DFT results

Task: estimate the ωB97M-V//ωB97X-D3(BJ) result for the gas-phase proton-transfer reaction VCl4 + CH3OH → V(CH3O)Cl3 + HCl (remark: this method missed its lab check on activation energies).
Answer: Δ‡H at 298 K (doublet PES, referenced to separated reactants) 15.7 kJ/mol

Task: estimate the transition-state theory on r2SCAN+rVV10 with PBEsol's prefactor result for one Ag atom adsorbed on the Rh(111) slab with an applied equibiaxial tensile strain of 3% (remark: not checked against measurements; the slab's magnetism may be an artefact; only a scale, as the barrier is under 3 kT).
Answer: Γ_hop per path in the easiest direction at 100 °C 7.2e+10 s⁻¹, Γ_hop per path in the easiest direction at 250 °C 1.7e+11 s⁻¹ and Γ_hop per path in the easiest direction at 400 °C 2.6e+11 s⁻¹